PBEsol gives a neutral P vacancy in In3PAs2 (P-3m1) (24-atom cell, from the pure elements) a formation energy of 0.43 eV.
MGGAC gives the ScAgCuIn(110) surface (F4̄3m) (13.8 Å slab) a work function of 4.22 eV.